Cr2Ir in Fd-3m by DFT (LDA) → formation energy -0.14 eV/atom
Sn4Ta3V in Amm2 by DFT-PBEsol → formation energy 0.03 eV/atom
Ga3NPAs in P3m1 by rev-vdW-DF2 → formation energy -0.18 eV/atom
Mg2Y2AgAu3 in I4mm by DFT-r2SCAN → formation energy -0.64 eV/atom
Nb3S8Zr in P-3m1 by HSE06+D3(BJ) → formation energy -1.34 eV/atom
As4BeGeMnSi in I-4 by DFT-HSE06 → formation energy -0.23 eV/atom
Li2Sc2Se3Te in C2 by DFT-r2SCAN → formation energy -1.54 eV/atom
PbSSe3Sn2Zn in Cm by DFT-r2SCAN → formation energy -0.56 eV/atom
Al2AsIn2PSb2 in C2 by SCAN (remark: doubtful: it includes the strain energy of another functional's geometry) → formation energy -0.33 eV/atom
ZrAuIn in P63mc by DFT-HSE06 → formation energy -0.52 eV/atom
Pd6SbTa in P4/mmm by DFT-HSE06 (remark: doubtful: it includes the strain energy of another functional's geometry) → formation energy -0.56 eV/atom
HfSn2Te6 in C2/m by PET-MAD-S 1.6 (machine-learned potential) (remark: doubtful: it includes the strain energy of another functional's geometry) → formation energy -0.38 eV/atom
Ta4As5P3 in P1 by MACE-MPA-0 (machine-learned potential) → formation energy -0.51 eV/atom
CNb2Si in P6_3/mmc by DFT-r2SCAN → formation energy -0.64 eV/atom
Ti3SnH in Pm-3m by r²SCAN+SOC → formation energy -0.45 eV/atom
HfInNb3Pd in P1 by rMS-RPBEl (remark: doubtful: it includes the strain energy of another functional's geometry) → formation energy -0.21 eV/atom
PtW2 in I4/mcm by DFT (LDA) (remark: doubtful: it includes the strain energy of another functional's geometry) → formation energy 0.13 eV/atom
Ge4LuZr in Pm by DFT-r2SCAN → formation energy -0.62 eV/atom
F6Mn2Sr in P-31m by DFT-HSE06 → formation energy -3.28 eV/atom
LaPtCu4 in P-6m2 by DFT-PBEsol → formation energy -0.34 eV/atom
SrTeSO6 in R3 by r²SCAN+D3(BJ)-ATM → formation energy -1.49 eV/atom
Ge2InSbSe5 in R3m by DFT (LDA) → formation energy -0.28 eV/atom
CuHfTi in P4/mmm by PET-OMat-S (machine-learned potential) → formation energy -0.12 eV/atom
Ga3PtSi2Y3 in P-62m by SOGGA → formation energy -0.90 eV/atom